DFT results

formula  case  theory  remark  result
an O vacancy with added Cl near the interface of SiO2 on the polar faces of GaN  0.7 Å into the amorphous SiO2 from interface 1, the Ga face, (0001), of GaN against SiO2  DFT (r2SCAN)  one site in one model; a metastable level in HSE06; includes a wider rearrangement of the stack; the same calculation in HSE06 missed its lab check  Fermi level position above the GaN VBM where the stable charge state changes between 0 and -1 1.99 eV
near-interface Ga vacancy, Al2SiO5 on (0001) GaN  6.1 Å into the GaN from interface 1, the Ga face, (0001), of GaN against Al2SiO5, at a site bonded to 4 N  HISS  one site in one model; the defect moves or rebonds away from this site; not converged with the cell's size; the same calculation in HSE06 missed its lab check  Fermi level position above the GaN VBM where the stable charge state changes between +4 and +3 0.52 eV; Fermi level position above the GaN VBM where the stable charge state changes between +3 and 0 1.10 eV
an O vacancy with added 2 H near the interface of Al2O3 on GaN(0001)  0.8 Å into the amorphous Al2O3 from interface 1, the Ga face, (0001), of GaN against Al2O3  HISS  one site in one model; one charge is only metastable; the same calculation in HSE06 missed its lab check  Fermi level position above the GaN VBM where the stable charge state changes between +2 and +1 4.36 eV
Si replacing N near the interface of Si3N4 on the polar GaN surfaces  3.9 Å into the GaN from interface 1, the Ga face, (0001), of GaN against Si3N4  HISS  one site in one model; a metastable level in HSE06; the same calculation in HSE06 missed its lab check  Fermi level position above the GaN VBM where the stable charge state changes between 0 and -1 2.26 eV
interstitial H near the interface of HfO2 on GaN(0001)  1.3 Å into the amorphous HfO2 from interface 1, the Ga face, (0001), of GaN against HfO2, bonded to 1 O at charge +1, bonded to 2 Hf at charge -1  hybrid DFT (HSE06)  one site in one model; includes a wider rearrangement of the stack; not converged with the cell's size; this method missed its lab check  Fermi level position above the GaN VBM where the stable charge state changes between +1 and -1 3.06 eV; (+1/-1) charge transition level below the CBM of GaN 0.15 eV; +1/-1 CTL referenced to the VBM of amorphous HfO2 4.04 eV; (+1/-1) charge transition level below the CBM of amorphous HfO2 1.51 eV